Computed values

bare Cu(111), one impact of a neutral 50 eV Ar atom, incident at 30° from the normal, on a line that passes 0.44 Å from Cu at the top and 1.77 Å from Cu at the top, slab at 0 K, depths below the host's highest atom, negative above it by r2SCAN molecular dynamics (remark: one trajectory, not a mean) → distance from the projectile to its nearest atom (at 23.6 fs) 1.27 Å, distance from the projectile to its nearest atom (at 32.6 fs) 2.40 Å, distance from the projectile to its nearest atom (at 48.4 fs) 2.40 Å, distance from the projectile to its nearest atom (at 64.5 fs) 3.08 Å, distance from the projectile to its nearest atom (at 72.5 fs) 3.56 Å, distance from the projectile to its nearest atom (at 88.5 fs) 4.32 Å
monoclinic ZrO2 (space group P21/c), N on O's site next to Nb on Zr's site, charge -1, spin 1/2, on the O site with 4 Zr at a mean 2.21 Å, about C1 symmetry, nucleus: O with 3 Zr at 2.13 to 2.25 Å and 1 Nb at 2.28 Å, 2.28 Å from the atom with the most spin by hybrid DFT (HSE06) → principal ¹⁷O hyperfine value (smallest in size) 0.94 MHz, principal ¹⁷O hyperfine value (middle in size) 2.30 MHz, principal ¹⁷O hyperfine value (largest in size) -6.89 MHz, core-polarization part of the isotropic ¹⁷O hyperfine coupling 0.97 MHz
C-substituted O site in an a-HfO<sub>2</sub> layer stack contacted by TiN(001) electrodes, 2.3 Å from the terminating plane of the electrode at interface 1, local bonding 2 Hf + 1 Ti, density per area 8.6×10¹³ cm⁻² by hybrid DFT (HSE06) (remark: one site in one model; includes another atom's leaving its site; includes a wider rearrangement of the stack; another form of the defect shifts it differently; only its sign was checked against measurements) → shift of the electron barrier (positive if the effective work function rises) 0.50 eV
gas-phase reaction Sr(Me-amd)2 + H2O → Sr(OH)(Me-amd) + HMe-amd, Me-amd: N,N'-dimethylacetamidinato by ωB97M-V//PBE0-D3(BJ) (remark: not checked against measurements) → Gibbs energy of reaction at 298 K and 1 bar 16 kJ/mol, Gibbs energy of reaction at 500 K and 1 bar 4 kJ/mol, Gibbs energy of reaction at 700 K and 1 bar -8 kJ/mol
quartz (silicon dioxide) (space group P3<sub>2</sub>21), Te dopant on an O site (Te<sub>O</sub>), charge +1, spin 1/2, about C1 symmetry, nucleus: Te with 2 Si at 2.45 to 2.47 Å, part of the defect and with the most spin by hybrid DFT (HSE06) (remark: the isotropic part lacks core polarization; in a test radical the isotropic part was over 25% off the all-electron value) → isotropic ¹²⁵Te hyperfine coupling a 433 MHz, axial ¹²⁵Te hyperfine coupling b (A∥ = a + 2b) -1041 MHz
amorphous 1:3:6 indium-gallium-zinc oxide, Zn atom (bonded to 4 O; 2.10 Å from the defect) at an O vacancy (charge +2; the missing O was bonded to 2 Ga and 2 Zn; nearest metals Zn at 2.1 Å, Ga at 2.5 Å, Zn at 2.5 Å, Ga at 3.3 Å and Ga at 3.3 Å) by HSE06 on r2SCAN geometries (remark: such values missed their lab check; a learned potential made the glass; includes a lasting rearrangement of the glass; the sign means little, as η is near 1) → quadrupole coupling C_Q of ⁶⁷Zn -24.6 MHz
added oxygen atom in amorphous Ta<sub>39</sub>Al<sub>14</sub>N<sub>47</sub>, averaged over cells, tunneling neglected by RPBE + harmonic transition-state theory on rescaled r2SCAN geometries and vibrations (remark: not checked against measurements; a most stable site has a host atom moved to another place, and a lower one may have been missed; a lower path may have been missed; an unconverged hop may be higher; the glass itself settled at a site, which makes this unsure; for H in metallic glasses such barriers are mostly above the measured ones; a learned potential made the glass; may be off by several orders of magnitude) → log10 of the diffusivity in m²/s (25 °C) -47.6, log10 of the diffusivity in m²/s (100 °C) -39.3, log10 of the diffusivity in m²/s (400 °C) -24.7
normal Al-O bond near the interface of a-Al<sub>2</sub>O<sub>3</sub> on a WSe<sub>2</sub> monolayer, 1.8 Å into the amorphous Al2O3 from interface 1, total charge 0, reaction: among the atoms of Al-O + H2, a step that breaks Al-O and H-H and forms Al-H, Al-O and O-H by r2SCAN+rVV10 + transition-state theory with a kT/h prefactor (remark: one path at one site in one model; a more direct path may be much lower; not checked against measurements) → log10 of the zero-point-corrected forward rate per second (at 125 °C) -4.9, log10 of the zero-point-corrected forward rate per second (at 400 °C) 2.6, log10 of the zero-point-corrected reverse rate per second (at 125 °C) 1.9, log10 of the zero-point-corrected reverse rate per second (at 400 °C) 6.6
4H-silicon carbide, Mg dopant on a Si site complexed with an As dopant on a Si site (Mg<sub>Si</sub>–As<sub>Si</sub>), 4H polytype, charge +1, spin 1, on the hexagonal site of Si and the quasi-cubic site of Si, about Cs symmetry, nucleus: Si with 4 C at 1.85 to 1.88 Å, 1.85 Å from the atom with the most spin, mean of 2 alike by r2SCAN on HSE06 geometries → net spin on the atom (in its Voronoi cell) 0.002 electrons
rutile magnesium fluoride (space group P4<sub>2</sub>/mnm), Br dopant on a F site (Br<sub>F</sub>) by DFT (r2SCAN) → unpaired electrons (charge +4) 0.0, unpaired electrons (charge +3) 1, unpaired electrons (charge +2) 0.0, unpaired electrons (charge +1) 1, unpaired electrons (charge 0) 0.0, local moment on the Br atom (charge +3, in its PAW sphere) 0.53 μB
vapor-phase conversion of Ta(CH<sub>3</sub>)<sub>3</sub>Cl<sub>2</sub> and Zn(C<sub>2</sub>H<sub>5</sub>)<sub>2</sub> into Ta(C<sub>2</sub>H<sub>5</sub>)(CH<sub>3</sub>)<sub>3</sub>Cl and Zn(C<sub>2</sub>H<sub>5</sub>)Cl by exchange of ligands by r2SCAN-D4//ωB97X-D3(BJ) (remark: not checked against measurements) → reaction enthalpy at 298 K 29.9 kJ/mol
MgO (space group Fm-3m), interstitial B, charge +3 by r2SCAN + T-matrix (remark: not checked against measurements; the defect's scattering is probably a little low; a charged defect's resonance can depend on the cell's size) → lowest resonant phonon-scattering frequency (sharp or broad, from the scattering phase shifts) 4.9 THz